Computed values

[CCSD(T)//PBE0-D3(BJ)] the gas-phase reaction MoO2I2 → MoOI2 + O (remark: not checked against measurements): ΔH_rxn at 298 K = 585.9 kJ mol⁻¹
[CCSD(T)//PBE0-D3(BJ)] gas-phase reaction PtCl2(CO)2 → PtCl2(CO) + CO (remark: not checked against measurements): ΔH_rxn at 298 K = 168.6 kJ mol⁻¹